| compound | case | method | remark | Al 2p3/2 BE shift from the substrate signal [eV] |
|---|---|---|---|---|
| clean α-Al2O3(0001) | surface Al atom (bonded to 3 O, and to Cl of the adsorbate; 0.4 Å above the adsorbate-free surface's top heavy atom; one of 2 alike) beside intact adsorbed AlMeCl2, surface coverage 0.73 nm⁻² | HSE06 ΔSCF on r2SCAN+rVV10 geometries | its lab check passed, but had no case like this | 0.45 |
| AlN(0001) with 0.75 F per top-layer Al atom | surface Al atom (bonded to 3 N and F; 1.8 Å below the adsorbate-free surface's top heavy atom; one of 2 alike) beside intact adsorbed HBr, surface coverage 1.00 nm⁻² | PBEsol ΔSCF on r2SCAN+rVV10 geometries | its lab check passed, but had no case like this; the slab has an unscreened polarization field; the slab's own field lowers the top's lines by roughly 0.55 eV against the substrate's; at best metastable, as a reacted form is lower; a bond of the surface opens | 0.86 |